Calculated properties

Within r²SCAN+rVV10//rev-vdW-DF2, the dissociation of adsorbed NH₂N into adsorbed NH₂ and N on Mo/N-terminated β-Mo₂N(001) (remark: the same calculation in rev-vdW-DF2 missed its lab check) is found to have an activation barrier from the adsorbed reactant of 0.27 eV.

H-H bond scission in adsorbed H₂ to give 2 H* on Ir(111) precovered by 7.8 F nm⁻² (supercell area of 1.03 nm²) was studied in rev-vdW-DF2 (remark: this method missed its lab check on clean surfaces' barriers; an adsorbed state may be short-lived), where its activation barrier from the adsorbed reactant equals 0.06 eV.

scission of a ring bond in cyclo[CCCH(O)CHCH]*, yielding CCHCHCH(C)O*, on Ru(101̄1) was studied in RPBE//rev-vdW-DF2 (remark: the saddle has no imaginary mode on a rigid slab; DFT didn't follow the whole path), where its activation barrier from the adsorbed reactant equals 0.23 eV.

the reaction Mo(cyclo[C(CHCH3)CHCHCHCH])* → Mo* + cyclo[C(CHCH3)CHCHCHCH]* on Mo(110) was studied in RPBE//rev-vdW-DF2 (remark: the barrier may be far too high, as the path may not begin at the reactant's lowest pose), where its activation barrier from the adsorbed reactant equals 0.14 eV.

the reaction CH3C(C)OH* → CH3C(C)O* + H* on Rh(111) was studied in RPBE//rev-vdW-DF2, where its activation barrier from the adsorbed reactant equals 0.50 eV.

Within optB88-vdW//rev-vdW-DF2, the conversion of adsorbed Ti(NH)Br₃ to adsorbed Ti(HBr)NBr₂ on the N/Ti-terminated TiN(100) surface (remark: the same calculation in rev-vdW-DF2 missed its lab check) is found to have an activation barrier from the adsorbed reactant of 2.60 eV.

the reaction Al(hfac)(CH3)* → Al(hfac)* + CH3* on Al-terminated θ-CuAl2(001) (hfac: hexafluoroacetylacetonate) was studied in RPBE//rev-vdW-DF2, where its activation barrier from the adsorbed reactant equals 1.45 eV.

Ti(C₂H₄)Cl₃* → TiCl₃* + C₂H₄* on Al-terminated Al₃Ti(110) was studied in optB88-vdW//rev-vdW-DF2 (remark: the same calculation in rev-vdW-DF2 missed its lab check), where its activation barrier from the adsorbed reactant equals 0.57 eV.

the reaction SiHCl3* → SiCl3* + H* on Si-terminated PtSi(011) (axes b < a < c) was studied in rev-vdW-DF2 (remark: this method missed its lab check), where its activation barrier from the adsorbed reactant equals 0.31 eV and its energy of the transition state relative to the gas-phase reactant equals -0.07 eV.

the surface step SiH₂OC(CH₃)(CHC(CH₃)(O))* → SiHOC(CH₃)(CHC(CH₃)(O))* + H* on the Ni/Si-terminated NiSi(111) surface was studied in r²SCAN+rVV10//rev-vdW-DF2 (remark: the same calculation in rev-vdW-DF2 missed its lab check; the barrier may be too low, as DFT didn't follow the whole path), where its activation barrier from the adsorbed reactant equals 0.53 eV.